Relaxed structures from a DFT study of Si on Al's site in InAl3As4 (P-43m)

They can include metastable forms and reference structures, such as a clean host or a free molecule. Learned potentials proposed many of the starting structures, and made any amorphous part.

A periodic cell (Al17As24In6Si, charge +1), relaxed in r2SCAN:
48
Lattice="-5.7807 -5.7807 5.7807 -5.7807 5.7807 5.7807 -5.7807 0 -11.5614" pbc="T T T"
As -7.235 1.542 -7.313
As -10.065 4.287 -7.271
Al -8.684 -2.846 -5.785
In -11.535 0.002 -5.789
In -5.741 0.003 -5.779
Al -8.659 2.934 -5.778
As -7.279 -1.493 -4.29
As -10.046 1.517 -4.292
As -10.109 -4.236 -4.249
As -13.016 -1.533 -4.244
Si -11.564 -2.887 -2.889
Al -14.446 -0.003 -2.858
Al -8.682 -0.004 -2.923
Al -2.893 -0.005 -2.89
Al -11.563 2.893 -2.892
Al -5.798 2.888 -2.864
As -7.277 -4.27 -1.507
As -10.112 -1.533 -1.535
As -4.273 -1.513 -1.51
As -13.08 1.518 -1.49
As -7.308 1.478 -1.501
As -10.055 4.259 -1.5
Al -8.682 -2.923 -0.005
In -11.589 0.007 0.01
In -5.779 -0.012 -0.004
In -0.038 0.006 -0.003
Al -8.666 2.878 0.008
As -10.066 -4.265 1.525
As -13.081 -1.482 1.532
As -7.298 -1.515 1.483
As -10.049 1.485 1.5
As -4.288 1.511 1.507
As -7.29 4.268 1.512
Al -2.875 0.015 2.848
Al -5.77 -2.892 2.863
Al -14.47 0.015 2.931
Al -8.673 -0.024 2.89
Al -11.553 2.888 2.877
Al -5.792 2.886 2.906
As -4.263 -1.483 4.247
As -7.28 -4.265 4.256
As -10.051 -1.515 4.297
As -7.295 1.482 4.282
Al -8.665 -2.923 5.785
In -11.565 -0.01 5.788
Al -8.677 2.878 5.773
As -10.038 1.481 7.283
As -7.289 4.262 7.279

A periodic cell (Al17As24In6Si, charge -1), relaxed in r2SCAN with forces of up to 0.12 eV/Å left:
48
Lattice="-5.7807 -5.7807 5.7807 -5.7807 5.7807 5.7807 -5.7807 0 -11.5614" pbc="T T T"
As -7.249 1.554 -7.328
Al -8.678 -2.85 -5.826
In -5.824 -0.024 -5.766
Al -8.659 2.927 -5.805
As -10.04 -4.275 -4.349
As -7.303 -1.539 -4.255
As -10.058 1.503 -4.34
As -13.031 -1.595 -4.171
Al -8.677 0.029 -2.934
Al -2.888 0.026 -2.884
Al -11.544 2.867 -2.904
Si -10.698 -3.686 -2.109
As -7.252 -4.268 -1.504
As -4.277 -1.485 -1.51
As -10.044 -1.445 -1.499
As -13.095 1.511 -1.533
As -7.287 1.503 -1.517
As -10.076 4.252 -1.495
Al -8.709 -2.919 -0.034
In -11.635 -0.002 -0.001
In -5.802 -0.005 0.009
In -0.053 0.004 -0.016
Al -8.676 2.882 -0.01
As -10.081 -4.287 1.516
As -13.092 -1.502 1.54
As -7.307 -1.517 1.498
As -1.516 -1.509 1.509
As -10.069 1.491 1.478
As -4.292 1.527 1.48
As -7.295 4.278 1.509
Al -11.56 -2.888 2.89
Al -5.778 -2.86 2.891
Al -14.498 0.049 2.929
Al -8.675 0.008 2.879
Al -2.886 0.042 2.863
Al -11.541 2.881 2.891
Al -5.783 2.891 2.903
As -7.304 -4.231 4.28
As -10.063 -1.489 4.263
As -4.284 -1.442 4.263
As -7.297 1.507 4.278
Al -8.655 -2.797 5.818
In -5.888 -0.064 5.837
In -11.559 -0.004 5.783
Al -8.687 2.898 5.769
As -10.075 1.528 7.275
Al -8.662 -0.021 8.585
As -10.07 -1.469 10.048

A periodic cell (Al17As24In6Si, charge -1, atomic moments summing to 0.6 μB), relaxed in r2SCAN with forces of up to 0.13 eV/Å left:
48
Lattice="-5.7807 -5.7807 5.7807 -5.7807 5.7807 5.7807 -5.7807 0 -11.5614" pbc="T T T"
As -7.287 1.498 -7.31
Al -8.677 -2.893 -5.768
In -11.558 -0.009 -5.768
In -5.763 0.008 -5.792
Al -8.668 2.89 -5.79
As -7.285 -1.492 -4.287
As -10.048 1.505 -4.277
As -10.057 -4.292 -4.25
As -13.066 -1.507 -4.232
Si -11.565 -2.937 -2.896
Al -5.786 -2.885 -2.902
Al -8.653 0.014 -2.891
Al -2.892 -0.005 -2.89
Al -11.564 2.887 -2.891
As -7.279 -4.273 -1.502
As -15.839 -1.499 -1.496
As -10.067 -1.512 -1.546
As -4.275 -1.51 -1.509
As -13.08 1.506 -1.502
As -7.273 1.516 -1.505
As -10.045 4.273 -1.511
Al -8.676 -2.884 -0.022
In -11.564 -0.004 -0.016
In -5.786 -0.014 -0.005
In -0.015 0.009 0.001
Al -8.668 2.889 -0.001
As -10.046 -4.272 1.496
As -13.055 -1.515 1.495
As -7.304 -1.497 1.504
As -1.514 -1.503 1.509
As -10.061 1.504 1.495
As -4.289 1.505 1.505
As -7.286 4.274 1.51
Al -11.549 -2.887 2.883
Al -5.797 -2.885 2.897
Al -14.425 -0.003 2.898
Al -8.674 0.003 2.891
Al -2.916 0.001 2.881
Al -5.783 2.891 2.904
As -7.301 -4.269 4.286
As -10.04 -1.503 4.278
As -4.281 -1.518 4.283
As -7.287 1.5 4.292
Al -8.671 -2.888 5.808
In -11.557 -0.013 5.779
Al -8.677 2.889 5.787
As -10.075 1.517 7.287
Al -8.697 0.016 8.674

A periodic cell (Al17As24In6Si, atomic moments summing to 0.4 μB), relaxed in r2SCAN with forces of up to 0.17 eV/Å left:
48
Lattice="-5.7807 -5.7807 5.7807 -5.7807 5.7807 5.7807 -5.7807 0 -11.5614" pbc="T T T"
As -10.04 -1.5 -7.294
As -7.238 1.531 -7.311
Al -8.667 -2.882 -5.781
In -5.748 0.002 -5.79
Al -8.654 2.91 -5.792
As -10.047 -4.292 -4.26
As -7.279 -1.499 -4.294
As -10.049 1.502 -4.299
As -13.08 -1.496 -4.249
Si -11.555 -2.883 -2.925
Al -8.681 -0.012 -2.919
Al -2.875 -0.006 -2.886
Al -11.555 2.892 -2.898
Al -5.783 2.86 -2.887
As -7.276 -4.278 -1.501
As -10.091 -1.537 -1.525
As -4.268 -1.514 -1.512
As -13.071 1.503 -1.506
As -7.302 1.481 -1.504
As -10.045 4.267 -1.514
Al -8.673 -2.915 -0.007
In -11.586 -0.013 -0.003
In -5.779 -0.012 -0.008
Al -8.671 2.875 -0.001
As -10.045 -4.285 1.511
As -13.058 -1.524 1.511
As -7.298 -1.5 1.497
As -10.063 1.493 1.491
As -4.282 1.498 1.504
As -7.282 4.263 1.502
Al -5.786 -2.879 2.883
Al -14.429 -0.006 2.899
Al -8.68 -0.004 2.888
Al -2.877 0.004 2.868
Al -11.559 2.883 2.88
Al -5.788 2.879 2.896
As -7.281 -4.268 4.281
As -10.055 -1.519 4.277
As -7.292 1.487 4.283
As -4.279 4.274 4.279
Al -8.676 -2.899 5.791
In -11.553 -0.011 5.783
In -5.774 -0.019 5.776
Al -8.675 2.882 5.776
In -5.787 5.774 5.778
As -10.065 1.513 7.282
As -7.284 4.271 7.28
Al -8.695 0.009 8.682

A periodic cell (Al35As48In12Si, charge +1), relaxed in r2SCAN:
96
Lattice="5.7807 11.5614 5.7807 5.7807 5.7807 -11.5614 -5.7807 11.5614 -5.7807" pbc="T T T"
As 1.457 18.88 -15.805
Al 2.885 17.336 -14.417
As 1.506 15.822 -13.058
As 4.252 24.616 -13.075
In -0.004 11.57 -11.558
Al -2.884 14.453 -11.568
Al 2.886 20.204 -11.557
Al 2.901 14.445 -11.548
In 0.036 17.338 -11.548
As -1.496 15.842 -10.07
As 4.279 15.844 -10.057
As 4.27 21.62 -10.072
As 4.334 10.035 -10.035
As 1.52 13.055 -10.045
As 1.511 18.85 -10.037
As 7.29 24.625 -10.048
Al -0.004 8.676 -8.669
Si 5.782 8.673 -8.671
Al 0.004 14.452 -8.661
Al 5.782 14.464 -8.669
Al 2.896 17.334 -8.659
Al 0.003 20.237 -8.66
Al 5.782 20.23 -8.67
Al 2.889 23.11 -8.67
Al 5.783 26.005 -8.672
Al 2.897 11.557 -8.639
As 4.326 7.321 -7.319
As 7.227 10.031 -7.31
As 1.496 10.065 -7.279
As -1.531 13.075 -7.281
As 4.266 13.089 -7.291
As 1.501 15.842 -7.276
As 7.284 15.845 -7.283
As 4.265 18.862 -7.288
As 1.503 21.619 -7.277
As 7.292 21.623 -7.271
As 4.27 24.628 -7.298
In 0 5.796 -5.792
Al -2.897 8.673 -5.774
Al 2.897 8.709 -5.78
In -0.005 11.583 -5.774
In 5.746 11.588 -5.768
Al 8.661 14.444 -5.789
Al -2.896 14.489 -5.781
Al 2.888 14.465 -5.769
In 11.525 17.344 -5.796
In 0 17.363 -5.782
In 5.775 17.355 -5.786
Al 2.888 20.237 -5.77
Al 8.674 20.206 -5.782
As 1.521 7.296 -4.292
As -1.517 10.074 -4.278
As 4.28 10.063 -4.266
As 1.512 13.073 -4.269
As 7.293 13.061 -4.276
As -1.499 15.841 -4.28
As 4.283 15.847 -4.275
As 10.059 15.823 -4.286
As 1.508 18.853 -4.263
As 7.289 18.855 -4.269
As 4.276 21.625 -4.27
Al 2.9 5.786 -2.901
Al 0.007 8.684 -2.894
Al 2.893 11.57 -2.882
Al 0.006 14.456 -2.889
Al 5.792 14.463 -2.894
Al 2.892 17.34 -2.887
Al 8.682 17.338 -2.925
Al -0.012 20.23 -2.89
Al 2.88 23.119 -2.888
As 1.505 4.286 -1.519
As -1.508 7.289 -1.513
As 4.266 7.296 -1.512
As 1.505 10.066 -1.504
As -1.511 13.076 -1.513
As 4.279 13.084 -1.511
As 1.504 15.839 -1.505
As 7.305 15.858 -1.506
As 4.264 18.864 -1.51
As 1.493 21.623 -1.492
In 0.033 5.808 -0.017
Al 2.896 8.683 -0.002
In 0.002 11.571 0.001
In 5.782 11.576 0.001
Al 2.894 14.457 -0.001
In 0.001 17.349 -0.004
As 1.51 7.303 1.509
As 4.279 10.063 1.501
As 1.51 13.075 1.504
As 7.296 13.078 1.506
As 4.286 15.844 1.495
Al 2.883 5.774 2.858
Al 2.884 11.556 2.881
Al 5.785 14.457 2.878
Al 2.896 17.331 2.889
As 4.267 13.077 4.254

A periodic cell (Al35As48In12Si, charge -1), relaxed in r2SCAN:
96
Lattice="5.7807 11.5614 5.7807 5.7807 5.7807 -11.5614 -5.7807 11.5614 -5.7807" pbc="T T T"
Al 2.882 11.571 -14.454
Al 2.853 17.376 -14.413
Si 0.851 19.431 -13.661
As 1.474 15.828 -13.055
In -0.006 11.585 -11.576
Al 2.88 14.446 -11.582
Al 2.855 20.197 -11.595
In 5.752 23.121 -11.557
Al 2.917 8.78 -11.503
In 5.652 11.495 -11.479
In -0.047 17.314 -11.527
As 1.499 13.082 -10.064
As 4.271 15.841 -10.071
As 7.286 18.858 -10.053
As 4.26 21.591 -10.066
As -1.545 15.806 -10.014
As 1.489 18.833 -10.037
As 4.343 9.931 -9.921
Al 2.908 11.504 -8.77
Al 2.904 5.806 -8.692
Al 0.008 8.677 -8.667
Al -0.005 14.436 -8.67
Al 5.779 14.448 -8.681
Al 2.884 17.335 -8.67
Al 8.669 17.354 -8.663
Al 0.001 20.227 -8.667
Al 5.78 20.251 -8.671
Al 2.888 23.107 -8.687
Al 5.777 26.01 -8.671
As 4.3 7.315 -7.309
As 1.491 10.088 -7.294
As 7.308 10.107 -7.292
As -1.514 13.069 -7.288
As 4.236 13.069 -7.338
As 1.491 15.838 -7.286
As 7.274 15.846 -7.289
As 4.269 18.858 -7.3
As 10.013 18.896 -7.283
As 1.493 21.626 -7.284
As 7.275 21.633 -7.292
As 4.244 24.64 -7.304
In -0.006 5.803 -5.793
Al -2.894 8.689 -5.767
Al 2.896 8.702 -5.813
In -0.023 11.553 -5.767
In 5.735 11.58 -5.815
Al 2.89 14.447 -5.8
Al -2.893 14.503 -5.821
Al 8.663 14.455 -5.791
In -0.001 17.363 -5.787
In 5.785 17.367 -5.779
In 11.516 17.381 -5.789
Al 2.892 20.242 -5.786
As 1.522 7.301 -4.299
As 4.282 10.058 -4.281
As -4.238 13.08 -4.332
As 1.513 13.071 -4.288
As 7.28 13.059 -4.292
As -1.494 15.843 -4.286
As 4.273 15.843 -4.291
As 10.053 15.837 -4.284
As 1.509 18.864 -4.273
As 7.292 18.872 -4.286
As 4.279 21.625 -4.281
As -1.516 10.056 -4.244
Al -0.004 2.901 -2.878
Al 2.86 5.784 -2.886
Al 0.002 8.66 -2.9
Al 2.893 11.565 -2.899
Al 0.022 14.455 -2.898
Al 5.787 14.462 -2.903
Al 2.89 17.344 -2.893
Al 0.002 20.248 -2.886
Al 2.886 23.126 -2.895
As 1.46 4.326 -1.493
As -1.504 7.287 -1.515
As 4.257 7.296 -1.516
As 1.507 10.06 -1.521
As -1.471 13.083 -1.52
As 4.269 13.086 -1.516
As 1.502 15.852 -1.503
As 7.289 15.858 -1.516
As -1.517 18.856 -1.525
As 4.256 18.87 -1.515
As 1.493 21.643 -1.492
Al 2.871 8.669 -0.006
In 0.008 11.566 -0.005
In 5.764 11.569 0
Al 2.888 14.464 0.002
Al 8.652 14.455 0.002
As 1.477 7.286 1.47
As 4.262 10.058 1.503
As 7.271 13.071 1.507
As 4.281 15.851 1.497
As 1.493 18.85 1.495
Al 2.885 5.805 2.841

A periodic cell (Al35As48In12Si, atomic moments summing to 0.4 μB), relaxed in r2SCAN:
96
Lattice="5.7807 11.5614 5.7807 5.7807 5.7807 -11.5614 -5.7807 11.5614 -5.7807" pbc="T T T"
Al 2.894 11.552 -14.442
Al 0.002 14.457 -14.446
As 1.504 15.853 -13.065
As 4.256 24.628 -13.075
As 4.265 13.053 -13.043
In 0 11.574 -11.554
Al -2.885 14.452 -11.556
Al 2.891 14.453 -11.558
In 5.783 17.35 -11.556
In -0.008 17.36 -11.564
Al 2.879 20.215 -11.568
In 5.777 23.135 -11.562
Al 2.898 8.659 -11.544
As 1.531 13.061 -10.054
As -1.497 15.841 -10.06
As 4.279 15.841 -10.055
As 4.27 21.616 -10.069
As 4.306 10.049 -10.018
As 1.502 18.851 -10.048
As 7.293 18.851 -10.045
As 7.288 24.626 -10.042
Al 2.879 5.779 -8.657
Si 5.774 8.61 -8.666
Al 0.002 8.676 -8.66
Al -2.887 11.556 -8.666
Al 0.018 14.448 -8.688
Al 5.784 14.462 -8.665
Al 2.89 17.336 -8.669
Al 8.672 17.337 -8.662
Al 5.781 20.231 -8.666
Al 2.888 23.112 -8.669
Al 2.894 11.557 -8.645
As 4.217 7.324 -7.251
As 7.242 10.041 -7.315
As 1.497 10.064 -7.27
As -1.494 13.08 -7.321
As 4.265 13.089 -7.287
As 1.501 15.842 -7.283
As 7.286 15.841 -7.271
As 4.265 18.855 -7.29
As 1.502 21.62 -7.273
As 7.289 21.617 -7.268
As 4.269 24.632 -7.293
In 0.006 5.793 -5.778
Al -2.891 8.667 -5.771
In -0.018 11.579 -5.779
In 5.75 11.566 -5.785
Al -2.847 14.454 -5.807
Al 2.882 14.458 -5.769
Al 8.677 14.455 -5.77
In 0.006 17.36 -5.779
In 5.775 17.355 -5.777
Al 2.892 20.233 -5.77
Al 2.847 8.678 -5.737
As -1.499 10.049 -4.274
As 4.27 10.056 -4.266
As -4.214 13.096 -4.296
As 1.503 13.069 -4.266
As 7.289 13.057 -4.279
As -1.494 15.843 -4.282
As 4.279 15.838 -4.273
As 10.063 15.856 -4.269
As 1.513 18.854 -4.259
As 7.288 18.851 -4.261
As 4.281 21.62 -4.272
As 1.487 7.289 -4.241
Al 0.008 2.895 -2.885
Al 2.894 5.779 -2.893
Al -0.016 8.659 -2.865
Al 5.781 8.674 -2.881
Al -2.87 11.555 -2.893
Al 2.885 11.557 -2.882
Al 5.781 14.443 -2.889
Al 0.003 14.457 -2.887
Al 2.893 17.335 -2.882
Al 0.001 20.236 -2.879
As 1.519 4.275 -1.506
As 4.267 7.295 -1.507
As 1.498 10.057 -1.498
As -1.506 13.073 -1.51
As 4.264 13.072 -1.505
As 1.504 15.839 -1.495
As 7.283 15.831 -1.499
As 4.27 18.855 -1.506
As 1.506 21.624 -1.49
In 0.012 0.026 0.01
In 0.028 5.779 0.011
Al 2.894 8.681 0.004
In 5.781 11.577 0.006
Al 2.894 14.455 0.01
As 1.513 7.301 1.514
As 4.282 10.062 1.51
As 7.295 13.073 1.516
As 4.285 15.842 1.507
Al 2.883 5.768 2.872
As 4.275 13.076 4.275

A periodic cell (Al17As24In6Si, charge +1), relaxed in HSE06:
48
Lattice="-5.7807 -5.7807 5.7807 -5.7807 5.7807 5.7807 -5.7807 0 -11.5614" pbc="T T T"
As -7.233 1.548 -7.316
Al -8.683 -2.849 -5.785
In -11.535 0 -5.793
In -5.75 0 -5.78
Al -8.662 2.932 -5.775
As -7.284 -1.494 -4.288
As -10.05 1.514 -4.292
As -10.112 -4.235 -4.245
As -13.015 -1.534 -4.241
Si -11.564 -2.884 -2.891
Al -14.448 0.002 -2.859
Al -8.679 0.001 -2.921
Al -2.892 -0.003 -2.89
Al -11.564 2.894 -2.891
Al -5.794 2.886 -2.868
As -7.281 -4.272 -1.502
As -15.841 -1.497 -1.494
As -10.111 -1.536 -1.54
As -4.272 -1.513 -1.51
As -13.077 1.514 -1.488
As -7.305 1.483 -1.499
As -10.056 4.265 -1.5
Al -8.68 -2.919 0
In -11.588 0.001 0.009
In -5.778 -0.012 -0.009
In -0.03 0 -0.005
Al -8.67 2.878 0.009
As -10.067 -4.271 1.517
As -13.079 -1.484 1.529
As -7.294 -1.509 1.486
As -10.056 1.485 1.5
As -4.286 1.508 1.504
As -7.291 4.271 1.509
Al -5.773 -2.894 2.867
Al -14.466 0.015 2.929
Al -8.673 -0.018 2.891
Al -2.878 0.015 2.851
Al -11.557 2.887 2.881
Al -5.791 2.886 2.901
As -7.28 -4.27 4.265
As -10.05 -1.513 4.295
As -4.264 -1.486 4.25
As -7.29 1.483 4.284
Al -8.667 -2.92 5.784
In -11.565 -0.012 5.786
Al -8.675 2.878 5.775
As -10.042 1.483 7.281
As -7.287 4.267 7.28

A periodic cell (Al17As24In6Si, net moment 1 μB), relaxed in HSE06:
48
Lattice="-5.7807 -5.7807 5.7807 -5.7807 5.7807 5.7807 -5.7807 0 -11.5614" pbc="T T T"
As -10.04 -1.507 -7.293
As -7.237 1.531 -7.315
Al -8.664 -2.88 -5.774
In -11.553 -0.022 -5.782
In -5.745 0.005 -5.794
Al -8.651 2.913 -5.797
As -10.047 -4.29 -4.26
As -13.084 -1.499 -4.254
As -7.27 -1.497 -4.292
As -10.048 1.511 -4.303
Si -11.553 -2.88 -2.921
Al -8.687 -0.014 -2.926
Al -2.869 -0.005 -2.881
Al -11.552 2.893 -2.896
Al -5.782 2.854 -2.883
As -7.273 -4.282 -1.507
As -10.085 -1.539 -1.52
As -4.274 -1.508 -1.514
As -13.076 1.513 -1.511
As -7.309 1.474 -1.51
As -10.039 4.263 -1.511
Al -8.675 -2.925 -0.008
In -11.595 -0.017 -0.01
In -5.781 -0.008 -0.005
Al -8.668 2.871 0.002
As -10.043 -4.29 1.518
As -13.057 -1.529 1.519
As -7.309 -1.498 1.492
As -10.067 1.484 1.484
As -4.281 1.499 1.508
As -7.28 4.267 1.5
Al -5.79 -2.871 2.877
Al -14.433 -0.005 2.896
Al -8.679 0.002 2.89
Al -2.878 0.003 2.871
Al -11.555 2.878 2.877
Al -5.792 2.879 2.895
As -7.275 -4.262 4.283
As -10.056 -1.516 4.273
As -7.29 1.489 4.29
As -4.285 4.272 4.276
Al -8.68 -2.897 5.789
In -11.547 -0.005 5.785
Al -8.68 2.887 5.775
In -5.789 5.771 5.783
As -10.059 1.516 7.291
As -7.289 4.263 7.284
Al -8.692 0.005 8.682

A periodic cell (Al17As24In6Si, charge -1), relaxed in HSE06:
48
Lattice="-5.7807 -5.7807 5.7807 -5.7807 5.7807 5.7807 -5.7807 0 -11.5614" pbc="T T T"
As -7.29 -1.51 -10.049
As -7.253 1.545 -7.324
Al -8.676 -2.851 -5.828
In -5.825 -0.024 -5.766
Al -8.666 2.925 -5.81
As -10.047 -4.265 -4.345
As -7.306 -1.541 -4.252
As -10.067 1.497 -4.346
As -12.999 -1.62 -4.145
Al -8.68 0.03 -2.935
Al -2.884 0.03 -2.884
Al -11.544 2.861 -2.9
Si -10.715 -3.685 -2.111
As -7.259 -4.27 -1.502
As -4.276 -1.483 -1.51
As -10.053 -1.45 -1.507
As -13.101 1.5 -1.54
As -7.285 1.5 -1.516
As -10.077 4.261 -1.499
Al -8.709 -2.911 -0.034
In -11.637 -0.003 -0.003
In -5.797 -0.005 0.015
In -0.05 0.005 -0.016
Al -8.678 2.884 -0.012
As -10.079 -4.29 1.507
As -13.095 -1.509 1.534
As -7.306 -1.514 1.505
As -10.072 1.491 1.476
As -4.282 1.535 1.477
As -7.293 4.28 1.506
Al -11.562 -2.891 2.883
Al -5.78 -2.856 2.898
Al -8.676 0.011 2.882
Al -2.888 0.039 2.862
Al -14.499 0.052 2.92
Al -11.545 2.879 2.894
Al -5.78 2.894 2.899
As -7.308 -4.224 4.29
As -10.064 -1.495 4.262
As -4.29 -1.434 4.274
As -7.291 1.509 4.278
Al -8.642 -2.775 5.83
In -5.903 -0.069 5.845
In -11.553 -0.002 5.784
Al -8.683 2.898 5.771
As -10.076 1.532 7.281
Al -8.649 -0.032 8.56
As -10.064 -1.461 10.039

A periodic cell (Al17As24In6Si, charge +1), relaxed in DD-RSH-CAM:
48
Lattice="-5.7807 -5.7807 5.7807 -5.7807 5.7807 5.7807 -5.7807 0 -11.5614" pbc="T T T"
As -7.235 1.542 -7.313
As -10.065 4.287 -7.271
Al -8.684 -2.846 -5.785
In -11.535 0.002 -5.789
In -5.741 0.003 -5.779
Al -8.659 2.934 -5.778
As -7.279 -1.493 -4.29
As -10.046 1.517 -4.292
As -10.109 -4.236 -4.249
As -13.016 -1.533 -4.244
Si -11.564 -2.887 -2.889
Al -14.446 -0.003 -2.858
Al -8.682 -0.004 -2.923
Al -2.893 -0.005 -2.89
Al -11.563 2.893 -2.892
Al -5.798 2.888 -2.864
As -7.277 -4.27 -1.507
As -10.112 -1.533 -1.535
As -4.273 -1.513 -1.51
As -13.08 1.518 -1.49
As -7.308 1.478 -1.501
As -10.055 4.259 -1.5
Al -8.682 -2.923 -0.005
In -11.589 0.007 0.01
In -5.779 -0.012 -0.004
In -0.038 0.006 -0.003
Al -8.666 2.878 0.008
As -10.066 -4.265 1.525
As -13.081 -1.482 1.532
As -7.298 -1.515 1.483
As -10.049 1.485 1.5
As -4.288 1.511 1.507
As -7.29 4.268 1.512
Al -2.875 0.015 2.848
Al -5.77 -2.892 2.863
Al -14.47 0.015 2.931
Al -8.673 -0.024 2.89
Al -11.553 2.888 2.877
Al -5.792 2.886 2.906
As -4.263 -1.483 4.247
As -7.28 -4.265 4.256
As -10.051 -1.515 4.297
As -7.295 1.482 4.282
Al -8.665 -2.923 5.785
In -11.565 -0.01 5.788
Al -8.677 2.878 5.773
As -10.038 1.481 7.283
As -7.289 4.262 7.279

A periodic cell (Al17As24In6Si, net moment 1 μB), relaxed in DD-RSH-CAM:
48
Lattice="-5.7807 -5.7807 5.7807 -5.7807 5.7807 5.7807 -5.7807 0 -11.5614" pbc="T T T"
As -10.04 -1.507 -7.297
As -7.237 1.532 -7.316
Al -8.666 -2.877 -5.773
In -11.551 -0.022 -5.783
In -5.743 0.005 -5.795
Al -8.648 2.916 -5.797
As -10.055 -4.282 -4.259
As -13.076 -1.504 -4.251
As -7.269 -1.497 -4.292
As -10.046 1.514 -4.304
Si -11.554 -2.881 -2.917
Al -8.688 -0.014 -2.928
Al -2.868 -0.004 -2.881
Al -11.552 2.894 -2.896
Al -5.783 2.854 -2.881
As -7.274 -4.281 -1.509
As -10.086 -1.54 -1.525
As -4.274 -1.509 -1.516
As -13.077 1.514 -1.509
As -7.31 1.473 -1.51
As -10.038 4.261 -1.512
Al -8.677 -2.927 -0.01
In -11.596 -0.018 -0.011
In -5.78 -0.007 -0.005
Al -8.667 2.87 0.002
As -10.044 -4.289 1.52
As -13.059 -1.526 1.523
As -7.311 -1.499 1.49
As -10.066 1.483 1.483
As -4.281 1.5 1.51
As -7.281 4.267 1.501
Al -5.789 -2.872 2.874
Al -14.438 -0.002 2.897
Al -8.678 0.002 2.89
Al -2.877 0.002 2.87
Al -11.554 2.877 2.876
Al -5.793 2.879 2.896
As -7.274 -4.261 4.281
As -10.053 -1.518 4.274
As -7.291 1.489 4.291
As -4.285 4.272 4.276
Al -8.678 -2.899 5.79
In -11.547 -0.004 5.785
Al -8.681 2.887 5.775
In -5.792 5.771 5.782
As -10.055 1.513 7.292
As -7.29 4.262 7.284
Al -8.688 0.001 8.684

A periodic cell (Al17As24In6Si, charge -1), relaxed in DD-RSH-CAM:
48
Lattice="-5.7807 -5.7807 5.7807 -5.7807 5.7807 5.7807 -5.7807 0 -11.5614" pbc="T T T"
As -7.292 -1.513 -10.045
As -7.255 1.552 -7.331
Al -8.675 -2.851 -5.829
In -5.829 -0.022 -5.769
Al -8.666 2.925 -5.812
As -10.046 -4.262 -4.343
As -7.307 -1.543 -4.251
As -10.066 1.498 -4.347
As -12.993 -1.63 -4.134
Al -8.68 0.031 -2.936
Al -2.884 0.03 -2.884
Al -11.543 2.86 -2.901
Si -10.714 -3.685 -2.11
As -7.265 -4.268 -1.504
As -10.052 -1.451 -1.51
As -4.274 -1.485 -1.512
As -13.103 1.5 -1.543
As -7.286 1.501 -1.518
As -10.076 4.261 -1.501
Al -8.709 -2.908 -0.033
In -11.638 -0.004 -0.004
In -5.797 -0.005 0.014
In -0.052 0.006 -0.014
Al -8.678 2.884 -0.013
As -10.078 -4.289 1.507
As -13.096 -1.513 1.535
As -7.307 -1.515 1.508
As -10.071 1.491 1.477
As -4.28 1.537 1.477
As -7.296 4.277 1.508
Al -11.56 -2.892 2.883
Al -5.779 -2.855 2.899
Al -14.498 0.049 2.916
Al -8.676 0.011 2.883
Al -2.889 0.041 2.861
Al -11.545 2.879 2.893
Al -5.779 2.894 2.9
As -7.31 -4.221 4.29
As -10.062 -1.497 4.262
As -4.288 -1.434 4.273
As -7.291 1.509 4.278
Al -8.64 -2.772 5.833
In -5.904 -0.073 5.848
In -11.555 -0.002 5.784
Al -8.683 2.898 5.771
As -10.074 1.533 7.283
Al -8.648 -0.034 8.559
As -10.063 -1.46 10.038
